Calculated properties

## Ga7N2P2As3 in Cm
r²SCAN+rVV10 results
heat of formation: -0.35 eV atom⁻¹

## cubic ZnSe in Fm-3m, No. 225, pressure: 2 GPa
r2SCAN results
lattice parameter a: 5.275 Å
ρ_calc: 6.533 g/cc
average distance from each atom to its closest neighbor: 2.637 Å
shortest bond length from Zn to its first coordination sphere: 2.637 Å
distance from Zn to its farthest first-shell neighbor: 2.637 Å
ΔV/V0: -2.324 %
experiment: ZnSe (cubic, F-43m) at ambient pressure: density 5.266 g/cm³ (300 K)

## tetragonal TaSr2O4 in I4/mmm, No. 139, ε = +3% along [100], all other strain components zero
PET-MAD-S 1.6 (machine-learned potential) results
E(ε) − E(0): 10.05 meV/atom
uniaxial stress (tension positive): 7.079 GPa

## orthorhombic CuBaSO in Pmmm, No. 47, ε = +1.5% along [001], all other strain components zero
r2SCAN results
average distance from each atom to its closest neighbor: 2.408 Å
shortest bond length from S to its first coordination sphere: 2.182 Å
distance from S to its farthest first-shell neighbor: 2.182 Å

## monoclinic Ge3Sn3Si2 in Cm, No. 8, (001) plane strained biaxially by +1%
GFN1-xTB (tight binding) results
E(ε) − E(0): 1.346 meV/atom
mean in-plane stress σ∥ (positive = tensile): 0.807 GPa

## tetragonal ZnMgO2 in I-42d, No. 122, (001) plane strained biaxially by -0.75%
LAK results
conduction-band effective mass: 0.31 mₑ

## YNi5Al2 in I4/mmm
PBEsol results
calculated band gap: 0.00 eV

## orthorhombic InRuCa in Pnma, No. 62
PBEsol results
heat of formation: -0.02 eV atom⁻¹

## monoclinic VZrSi2O7 in C2, No. 5, spins antiparallel between neighbouring (010) planes
mBEEF results
maximum atom-resolved spin moment: 2.669 Bohr magnetons

## orthorhombic CoRuMoSi3 in Pmm2, No. 25
PET-OMat-S (machine-learned potential) results
heat of formation: -0.28 eV atom⁻¹

## tetragonal Zr3Sr4O10 in I4/mmm, No. 139, under uniaxial strain of +1% in the [110] direction
revTPSS results
calculated Eg (direct): 3.543 eV

## orthorhombic BiGa2Sr2 in Cmmm, No. 65, (001) plane strained biaxially by +1%
MACE-MPA-0 (machine-learned potential) results
E(ε) − E(0): 1.132 meV/atom
mean in-plane stress σ∥ (positive = tensile): 0.580 GPa